Simulation summary

Formula  Space group  System  Method  Result
Au2Ca2Ba  I4/mmm, #139  -  AM05  N(E) within ~0.4 eV of EF 0.687 states/eV per atom
ScSe2  -  (001)-cut slab, around 10 angstroms thick, outermost selenium swapped out for sulfur  HSEsol  VBM depth below vacuum 6.10 eV